Computed values

Ni5CuAl4 (P4/mmm) by PBEsol => volume 11.5 Å³/atom